Calculated properties

With r²SCAN+rVV10, we obtain for Fd-3m Ge(110) on Cmm2 V2MoO8(010) a minimum atom–atom distance between film and substrate of 1.83 Å and an interface dipole Δ of -1.96 eV.
Calculations on hexagonal Ru (10-10) on top of orthorhombic Cs2P3 (111) with r²SCAN+rVV10 yield a minimum atom–atom distance between film and substrate of 2.30 Å and an interface dipole Δ of 3.07 eV.
Calculations on Fm-3m Pd(111) on C2/m GaTe(20-1) with r²SCAN+rVV10 yield a minimum atom–atom distance between film and substrate of 2.57 Å and an interface dipole Δ of 1.02 eV.
With r²SCAN+rVV10, we obtain for cubic Fe (110) on top of cubic CuI (110) a minimum atom–atom distance between film and substrate of 2.38 Å and an interface dipole Δ of 1.07 eV.
Calculations on Pm-3m TaIr3(100) on F-43m TaRuSb(100) with r²SCAN+rVV10 yield a minimum atom–atom distance between film and substrate of 2.53 Å and an interface dipole Δ of 0.93 eV.
Calculations on MAX-phase Zr2InN (0001) on top of monoclinic LuTaO4 (010) with r²SCAN+rVV10 yield a minimum atom–atom distance between film and substrate of 2.06 Å and an interface dipole Δ of 0.42 eV.
Calculations on orthorhombic VB (010) on top of rhombohedral BaTiO3 (11-20) with r²SCAN+rVV10 yield a minimum atom–atom distance between film and substrate of 1.90 Å and an interface dipole Δ of 0.65 eV.
With r²SCAN+rVV10, we obtain for orthorhombic ZrSi (010) on top of tetragonal InGaP2 (001) [zincblende (100)] a minimum atom–atom distance between film and substrate of 2.28 Å and an interface dipole Δ of 0.19 eV.